We ran DFT-r2SCAN on SnTe in F-43m and found that its energy difference ΔE with respect to the I4/mmm phase is 256.1 meV/atom.

When Li4Zn3 in P6/mmm, hexagonal is calculated with LDA (VWN) (remark: doubtful: it includes the strain energy of another functional's geometry), the energy difference ΔE with respect to the I4/mmm phase is -47.07 meV/atom.

We ran LAK on Mg2ZrCu in P4/mmm, tetragonal (remark: doubtful: it includes the strain energy of another functional's geometry) and found that its energy difference ΔE with respect to the I4/mmm phase is 91.11 meV/atom.

We ran PET-MAD-S 1.6 (machine-learned potential) on calcium dicarbide-III in C2/m, monoclinic and found that its energy difference ΔE with respect to the I4/mmm phase is -14.60 meV/atom.

We ran WC on PdCu2Si in I-4m2, tetragonal (remark: doubtful: it includes the strain energy of another functional's geometry) and found that its energy difference ΔE with respect to the I4/mmm phase is -1.47 meV/atom.

When Ti2Ag3 in Cmcm is calculated with SCAN+rVV10 (remark: doubtful: it includes the strain energy of another functional's geometry), the energy difference ΔE with respect to the I4/mmm phase is -52.55 meV/atom.

When GaSe in Fm-3m is calculated with DFT (LDA) (remark: doubtful: it includes the strain energy of another functional's geometry), the energy difference ΔE with respect to the I4/mmm phase is 0.78 meV/atom.

We ran DFT (LDA) on TaZnAl2 in P4/mmm (remark: doubtful: it includes the strain energy of another functional's geometry) and found that its energy difference ΔE with respect to the I4/mmm phase is 15.52 meV/atom.

When Rh2Al3 in P-3m1, trigonal is calculated with DFT-HSE06 (remark: doubtful: it includes the strain energy of another functional's geometry), the energy difference ΔE with respect to the I4/mmm phase is 58.14 meV/atom.

When NbSn in Pm-3m, cubic is calculated with r²SCAN+rVV10 (remark: doubtful: it includes the strain energy of another functional's geometry), the energy difference ΔE with respect to the I4/mmm phase is 178.8 meV/atom.

When SnSe in P63mc is calculated with DFT-PBEsol, the energy difference ΔE with respect to the I4/mmm phase is 105.4 meV/atom.

When La3Au2 in R-3c, rhombohedral is calculated with WC (remark: doubtful: it includes the strain energy of another functional's geometry), the energy difference ΔE with respect to the I4/mmm phase is 78.04 meV/atom.

When Ge2Si in I4/mmm, tetragonal (started as MoSi2 type) is calculated with RPA@r²SCAN, the energy difference ΔE with respect to the I4/mmm phase is 30.32 meV/atom.

When Ta3Mo4 in I4mm, tetragonal is calculated with rSCAN (remark: doubtful: it includes the strain energy of another functional's geometry), the energy difference ΔE with respect to the I4/mmm phase is 49.96 meV/atom.

When CrFe2Ru in P4mm, tetragonal is calculated with DFT (LDA) (remark: not the ground state; doubtful: it includes the strain energy of another functional's geometry), the energy difference ΔE with respect to the I4/mmm phase is 111.1 meV/atom.

When Pt2CuZn in Fm-3m, cubic is calculated with DFT-HSE06 (remark: doubtful: it includes the strain energy of another functional's geometry), the energy difference ΔE with respect to the I4/mmm phase is -8.32 meV/atom.